PBEsol predicts that FrK2AgAu2Bi2 (#12) has a formation energy per atom of -0.30 eV atom⁻¹.